Simulation summary

At the r2SCAN meta-GGA level, an In atom (with a share of the trapped electrons; neighbours O at 2.18, 2.19, 2.33, 2.35 and 2.49 Å; nearest metal In at 2.94 Å; 5.32 Å from the defect) at interstitial H (charge -1; as a hydroxyl; nearest metals Zn at 2.3 Å, Ga at 2.4 Å, Zn at 2.6 Å, Ga at 2.7 Å and Zn at 2.7 Å) in amorphous InGaZnO4 (remark: a learned potential made the glass; the structure isn't a minimum in HSE06; it may ionize in a larger cell; metals trap two of the electrons, and in HSE06 such forms are almost never as stable as charge +1; includes a lasting rearrangement of the glass) shows a gain of s electrons in the atom's sphere (relative to the same atom without the defect) of 0.10.